First-principles data

[ωB97M-V//r2SCAN+rVV10] amorphous Si3N4 with 4.3 NH2 and 4.3 NH per nm², reaction Mo(PhEt)2 → Mo(PhEt)* + PhEt (Mo(PhEt)2 = bis(ethylbenzene)molybdenum) at a full inhibitor layer of butanal (bound by butanal → C4H8O*; 0.9 per nm²), 1.16 nm² cell (remark: not checked against measurements; crowded by its periodic images; from a constrained structure, not a true saddle; its edge-sharing tetrahedra may be unusually reactive; one patch of a glass that a learned potential made; the slab has a lower form): activation barrier (from the adsorbed state) = 1.70 eV
[HSE06-D3(BJ)//r2SCAN+rVV10] α-cristobalite SiO2(101) with 4.9 NH2 per nm², reaction NH2* + aniline → NHPh* + NH3 (surface group's replacement), 1.63 nm² cell (remark: not checked against measurements; the surface is metastable, as it has a lower form): activation barrier (from the adsorbed state) = 1.58 eV, transition-state energy (relative to the separated reactants) = 0.80 eV, reverse barrier (from the adsorbed products) = 1.57 eV, overall barrier (largest rise from any state to a later one, desorption included) = 1.58 eV
[r2SCAN+rVV10] Al(111) whose terrace holds 8.2 H atoms per nm², etch step *AlH2 + *H → AlH3(g) (the Al is an adatom, and takes H from the terrace), lateral cell area of 1.10 nm² (remark: not checked against measurements; a higher saddle may lie on the way; other bonds change too): activation barrier = 0.09 eV, reverse barrier (from the adsorbed products) = 0.16 eV, overall barrier (largest rise from any state to a later one, desorption included) = 0.77 eV
[r2SCAN+rVV10] amorphous Al₂O₃ surface with an OH density of 7.2 nm⁻², reaction C5H15N2Si* + H* → CH4 + C4H12N2Si* at a full inhibitor layer of tris(dimethylamino)(methyl)silane (bound by SiMe(NMe2)3 + H* → SiC5H15N2* + C2H7N; 1.8 per nm²), lateral cell area: 1.11 nm² (remark: this method missed its lab check on layers' densities and losses; one patch of a glass that a learned potential made; the slab has a lower form): activation barrier = 1.65 eV, reaction energy (to the adsorbed products) = -0.36 eV, reaction energy (to the separated products) = -0.14 eV, desorption energy of the gaseous product = 0.22 eV
[rev-vdW-DF2//r2SCAN+rVV10] stepped H-terminated 4H-SiC(0001̄) surface with bilayer-high steps, reaction CH4(g) + H* → CH3* + H2(g) (exchange with a surface group; the two bonds swap partners) at a surface Si atom at a step's edge, 2.62 nm² slab cell (remark: not checked against measurements): activation barrier (from the adsorbed state) = 3.48 eV, transition-state energy (relative to the separated reactants) = 3.33 eV, reverse barrier (from the adsorbed products) = 3.04 eV, overall barrier (largest rise from any state to a later one, desorption included) = 3.48 eV
[r2SCAN+rVV10] otherwise hydrogen-terminated Si(110) surface, reaction SiH4(g) → SiH3* + H* (dissociative adsorption; SiH3 goes to the Ge atom and H to the Si atom) at two bonded surface atoms (bare Si and bare Ge), 1.25 nm² slab cell (remark: this method missed its lab check on barriers): activation barrier (from the adsorbed state) = 0.41 eV, transition-state energy (relative to the separated reactants) = 0.05 eV, reverse barrier = 2.11 eV, overall barrier (largest rise from any state to a later one) = 0.41 eV
[optB88-vdW//r2SCAN+rVV10] amorphous TiO2 with 4.1 OH per nm², reaction O-H* + HfI4 → O-HfI3* + HI, 1.46 nm² cell (remark: r2SCAN+rVV10 missed its lab check on barriers; one patch of a glass that a learned potential made): activation barrier (from the adsorbed state) = 0.54 eV, transition-state energy (relative to the separated reactants) = -1.56 eV
[r2SCAN+rVV10] AlN (101̄0) facet with one Al–NH₂ bond per top Al and one N–H bond per top N, reaction N-H* + BCl3 → N-BCl2* + HCl (first ligand exchange), periodic cell with a 0.93 nm² cross section (remark: this method missed its lab check on barriers; a lower path may exist): activation barrier (from the adsorbed state) = 0.22 eV, transition-state energy (relative to the separated reactants) = -1.45 eV, reverse barrier (from an intermediate) = 0.22 eV, overall barrier (largest rise from any state to a later one, desorption included) = 1.26 eV